* SnSe1−xTex (x = 0.5) (space group Pnma), statistically disordered mixed crystal: HSE06 Ec(k ≈ (0, 0.32, 0)) − E_VBM 1.00 eV, Ec(k ≈ (0, 0.3, 0.24)) − E_VBM 1.09 eV, Ec(k ≈ (0, 0.22, 0)) − E_VBM 1.22 eV, Ec(k ≈ (0, 0.43, 0.1)) − E_VBM 1.26 eV